Computed values

- SrCu2Se2 in P-3m1, (11-20) surface, 4.1 Å film: PBEsol E_vac − E_CBM 2.60 eV
- gamma-MoC: r²SCAN+rVV10 average volume per atom 10.3 Å3/atom
- Ba8AuIn2 in C2/m, No. 12, (001)-oriented surface, 7.6 Å film: vdW-DF2 density of states N(E) averaged over approximately EF ± 0.2 eV 1.061 states/eV per atom
- Sc3Ag3InSe8 in R-3m, neutral In-on-Sc antisite, 30-atom cell: HSE06 density of states N(E) averaged over approximately EF ± 0.4 eV 0.357 states/eV per atom
- chalcopyrite BeGeAs2, (110)-oriented surface, 7.6 Å film: LDA (remark: doubtful: it includes the strain energy of another functional's geometry) surface energy σ 1.11 J/m^2
- Ba4Ti3O10 in Fmm2, No. 42, P(O) (site 2 of 4), 1 in 20: HSE06 (remark: doubtful: the run may have ended in a false, metastable or unconverged electronic or spin state) calculated maximum gap around the Fermi energy 1.183 eV, calculated occupied-unoccupied gap 0.000 eV
- RhTaO4 in P2/c, No. 13, (001)-oriented surface, 7.7 Å film: r2SCAN surface energy σ 1.86 J/m^2
- Fe4NiGa2 in C2/m, No. 12: r2SCAN density of states N(E) averaged over approximately EF ± 0.4 eV 0.551 states/eV per atom, spin polarisation near the Fermi level -31.97 %, maximum spin magnetic moment on a single atom 2.626 μB
- Nb3In in P4/mmm, (110) surface, 4.8 Å film: HSE12s (remark: doubtful: it includes the strain energy of another functional's geometry) surface energy σ 1.89 J/m^2
- ordered GaP0.8Sb0.2 in I-4, No. 82, (100)-oriented surface, 8.8 Å film: r2SCAN E_vac − E_CBM 3.65 eV
- SrYPt2P2 in P-3m1, No. 164, (11-20)-oriented surface, 6.1 Å film: r2SCAN mean nearest-neighbour distance 2.576 angstrom, z_max − z_min of the slab's atomic positions 4.356 angstrom, shortest interatomic distance d_min 2.335 angstrom
- Ni7Sn in Fm-3m, No. 225, Pt(Ni) (next to 12 Ni), 1 in 28: MACE-MPA-0 (machine-learned potential) substitutional energy -0.76 eV
- NbMo2Pt in Ama2, (110) surface, 8.2 Å film: HSE06 WF 4.34 eV
- zinc-blende ZnPo, (110)-oriented surface, 15.5 Å film: HSE06 mean nearest-neighbour distance 2.720 angstrom, z_max − z_min of the slab's atomic positions 13.89 angstrom, shortest interatomic distance d_min 2.690 angstrom
- ordered Ag3Ta0.5Nb0.5S4 in P-4m2, No. 115, Va(S)[0] (next to 3 Ag and 1 Nb), 32-atom cell, from the pure elements: r²SCAN+D3(BJ)-ATM (remark: doubtful: it includes the strain energy of another functional's geometry) formation energy 2.78 eV
- Sr2MgAu, film with its surfaces parallel to the (110) planes, about 8 Å thick (on the ordered crystal's own axes): v2-sregTM (remark: doubtful) density of states N(E) averaged over approximately EF ± 0.2 eV 0.945 states/eV per atom
- ordered W0.5Mo0.5Si2C3 in P3m1, No. 156, B(Si) (site 1 of 4), 1 in 16: r2SCAN unit cell dimension a 3.085 angstrom, unit cell dimension c 16.08 angstrom, average nearest-neighbor distance at the 4-coordinate dopant site 1.758 angstrom, relative change in volume per atom -1.256 %
- Zr2PdNi3Al2 in P3m1, Ga substituting for Al (next to 3 Ni and 3 Pd), 1 in 8: r2SCAN unit cell dimension a 4.122 angstrom, unit cell dimension c 8.231 angstrom, average nearest-neighbor distance at the 6-coordinate dopant site 2.500 angstrom, relative change in volume per atom -0.045 %
- SrTe3 in P-421m, No. 113: r2SCAN mh* (harmonic average over directions) 0.867 m0, G_Hill 17.71 GPa, E_Hill 44.38 GPa, C11 49.45 GPa, C12 30.60 GPa
- ordered Hf0.25Zr0.75Sb0.5P0.5 in P3m1, No. 156, Va(Hf)[0], 32-atom cell, from the pure elements: optB88-vdW (remark: doubtful: it includes the strain energy of another functional's geometry) formation energy 3.08 eV
- BaPtAuBiSb in P21/m: PBEsol Debye characteristic temperature from elastic data 175.5 K
- Ta4SnC2P in P-6m2, No. 187: WC density of states N(E) averaged over approximately EF ± 0.2 eV 0.389 states/eV per atom
- Ba3Ag3Al2CdGe6 in F222, No. 22: LDA calculated Eg 0.00 eV
- Sc2Zn3In3 in Pmmm, No. 47, Nb(Sc), 1 in 8: r²SCAN+SOC substitutional energy 0.97 eV